DFT results

- α-quartz silica (P3221), Sn(Si)-C(O) pair, charge -1, C1 symmetry, atom: the defect's C, with 1 Si and 1 Sn as neighbours: r²SCAN valence angle ∠(Si–C–Sn) 110 degrees